Calculated properties

| Crystal | Space group | System | Functional | Remark | Result |
|---|---|---|---|---|---|
| α-cristobalite SiO<sub>2</sub>(101) with 4.9 Q³ silanols/nm² | - | N atom (bonded to 2 C and Al) of intact adsorbed Al(NMe2)3, coverage 0.61 per nm² | r2SCAN ΔSCF on r2SCAN+rVV10 geometries | not checked against measurements; at best metastable, as a reacted form is lower | ΔE<sub>B</sub>(N 1s) relative to N bonded to 2 C and Al in Al(NMe2)3(g) -0.20 eV; initial-state part of the N 1s shift (relative to N bonded to 2 C and Al in gaseous Al(NMe2)3) 0.28 eV; final-state (screening) part of the N 1s shift (relative to N bonded to 2 C and Al in gaseous Al(NMe2)3) -0.48 eV |
| monoclinic HfO<sub>2</sub> | P2<sub>1</sub>/c | N replacing O paired with F replacing O, charge 0, on the O site with 3 Hf at 2.04 to 2.14 Å and the O site with 4 Hf at 2.14 to 2.25 Å, atom: N with 4 Hf at 2.11 to 2.19 Å, 1 F at 2.54 Å and 3 O at 2.63 to 2.72 Å, part of the defect | HSE06 ΔSCF on r2SCAN geometries | such values missed their lab check | N 1s BE shift referenced to the nitrogen-on-oxygen defect with charge -1 0.38 eV |
| RuAl(110) (clean surface) | - | N atom (in C6H18N3Sn; bonded to 2 C and Sn; one of 2 alike) of reacted Sn(NMe2)4 (split into C6H18N3Sn (on Al and Ru) and C2H6N (on Al and Ru)), coverage 1.00 per nm² | RPBE ΔSCF on r2SCAN+rVV10 geometries | not checked against measurements; other products may be lower | vacuum-referenced N 1s binding-energy shift (using the adsorbate-free surface work function) relative to N bonded to 2 C and Sn in gaseous Sn(NMe2)4 -1.10 eV |
| β-Si3N4(0001) with 6.0 NH2 and 6.0 NH per nm² | - | N atom (in BCl2H5HfN3; bonded to H, B and Hf; donating an H bond to N) of the adsorbed product of the step Hf-N-H* + BCl3 → Hf-N-BCl2* + HCl (earlier: HfCl4 binds at N-H and loses Cl as HCl, then NH3 replaces the grafted group's Cl with NH2, releasing HCl (three times)), coverage 0.67 per nm² | r2SCAN ΔSCF on r2SCAN+rVV10 geometries | not checked against measurements; the product may have lower forms | N 1s binding energy shift relative to N bonded to 3 H in gas-phase NH<sub>3</sub> -5.49 eV; N 1s binding-energy shift excluding final-state relaxation, relative to N coordinated to 3 H in gaseous NH<sub>3</sub> -2.31 eV; N 1s BE shift due to final-state effects, referenced to N with 3 bonded H neighbors in NH<sub>3</sub> vapor -3.18 eV |